First-principles data

Zr2RuGe2 (space group #12) was studied in r2SCAN meta-GGA, where its product of resistivity and electron mean free path along the least favourable axis equals 32.7 ×10⁻¹⁶ Ω m².
ruthenium diselenide (space group #12) was studied in r²SCAN+rVV10, where its electron occupation of the 4d subshell per ruthenium atom equals 6.9, its barycentre of the filled part of the Ru 4d band referenced to the valence band edge Ev equals -3.06 eV, its electron occupation of the 4p subshell per selenium atom equals 4.2 and its barycentre of the filled part of the Se 4p band referenced to the valence band edge Ev equals -3.77 eV.
Mg2PdGa6 (space group #12) was studied in r2SCAN meta-GGA, where its ε1 at 633 nm equals -19 and its imaginary part of the dielectric constant at a wavelength of 633 nm equals 30.
yttrium orthoborate (space group #62) was studied in r2SCAN meta-GGA, where its electric field gradient Vzz at Y equals 9.89 ×10²¹ V/m², its asymmetry parameter of the electric field gradient at Y equals 0.27, its electric field gradient Vzz at B equals 2.78 ×10²¹ V/m², its asymmetry parameter of the electric field gradient at B equals 0.06, its abs(CQ) for B equals 2.73 MHz and its highest pure quadrupole resonance frequency of boron equals 1.37 MHz.
Y3RuIr2In2Sn (space group Amm2) was studied in r2SCAN meta-GGA, where its computed band gap equals 0.0 eV.
Within r2SCAN meta-GGA, Na3PaNp2N6 (space group #12) is found to have a net magnetization of 0.3 Bohr magnetons per atom.
Sc3InS (space group #62) was studied in r2SCAN meta-GGA, where its electron occupation of the 3p subshell per sulfur atom equals 4.7 and its centre of gravity of the occupied S 3p states with respect to the Fermi energy equals -5.52 eV.
Ba2MgAu3As4 (space group #115) was studied in r2SCAN meta-GGA, where its atomic volume equals 23 Å^3/atom.
Within r²SCAN+rVV10, LiPb2GaCl6 (space group R3) is found to have an electron occupation of the 6s subshell per lead atom of 2.0, a barycentre of the filled part of the Pb 6s band referenced to the valence band edge Ev of -6.70 eV, an electron occupation of the 6p subshell per lead atom of 1.2, an electron occupation of the 4s subshell per gallium atom of 1.9, a barycentre of the filled part of the Ga 4s band referenced to the valence band edge Ev of -2.53 eV and an electron occupation of the 4p subshell per gallium atom of 0.9.
Within r²SCAN+rVV10, NdPmBr3 (space group #12) is found to have a m*_DOS (electrons) of 3.1 mₑ, a 300 K effective density of conduction-band states NC of 1.4e+20 per cm³, an energy difference between the first and second conduction bands of 0.10 eV, a mh* of 3.0 mₑ, a mdh* of 4.1 mₑ and a valence band effective density of states Nv at room temperature of 2.1e+20 per cm³.
ordered K0.75Na0.25H (space group #65) was studied in r²SCAN + spin-orbit coupling, where its spin-splitting energy ΔE (VB) equals 0.00 meV, its linear-in-k valence-band spin-splitting parameter equals 0.00 eV Å, its conduction band spin-splitting energy equals 0.00 meV and its CB spin-splitting coefficient α equals 0.00 eV Å.
Within r2SCAN meta-GGA, PdPtCu14 (space group #38) is found to have a density of states at the Fermi energy of 0.31 per eV per atom.
LaIrPdGe2 (space group #129) was studied in r2SCAN meta-GGA, where its abs(CQ) for Pd equals 26.1 MHz and its highest pure quadrupole resonance frequency of palladium equals 7.82 MHz.
Within r²SCAN shifted to the HSE06 gap, Bi2ZrO5 (space group Pnma) is found to have a computed absorption edge offset above Eg of 0.70 eV, a lowest photon energy with direct absorption coefficient α_dir ≥ 10 μm⁻¹ of 3.66 eV, a 589 nm absorption coefficient due to k-conserving transitions of 0.00 per μm and an ideal PCE at 0.5 μm absorber thickness (direct transitions only) of 3.7 %.
Within r2SCAN meta-GGA, Tb2ReB6 (space group #55) is found to have an electron occupation of the 5d subshell per terbium atom of 2.1, a centre of gravity of the occupied Tb 5d states with respect to the Fermi energy of -3.39 eV, an electron occupation of the 5d subshell per rhenium atom of 5.7, a centre of gravity of the occupied Re 5d states with respect to the Fermi energy of -2.45 eV, an electron occupation of the 2p subshell per boron atom of 2.4 and a centre of gravity of the occupied B 2p states with respect to the Fermi energy of -3.76 eV.
SrNiRu2O8 (space group #12) was studied in r²SCAN+U, where its ΔE_hull equals 102 meV/atom and its calculated density equals 4.51 g/cc.